monovacancy on the (110) surface of bcc molybdenum, in a larger cell of 126 sites, ideal cut
functional: PBEsol
remark: not checked against measurements
formation energy referenced to the bulk: 1.55 eV

substitutional F at the O site in amorphous InGaZnO₄, at an O site originally bonded to Zn at 1.96 Å, In at 2.03 Å, In at 2.08 Å, Fermi level at the conduction band minimum, against ½F2 and ½O2
functional: HSE06
remark: a learned potential made the glass; not checked against measurements; one site in one model
formation energy of the defect in the +1 charge state: -0.70 eV

CH₃C(C)CHC(CH₃)CHO/Ru(0001) adsorption system
functional: r2SCAN+rVV10//rev-vdW-DF2
remark: the same calculation in rev-vdW-DF2 missed its lab check
formation energy w.r.t. CH₄(g) + H₂O(g) + H₂(g): 5.59 eV

CH3C(CH)NH2 adsorbed on Rh(111)
functional: optB88-vdW//rev-vdW-DF2
remark: the same calculation in rev-vdW-DF2 missed its lab check
formation energy w.r.t. CH₄(g) + NH₃(g) + H₂(g): 1.71 eV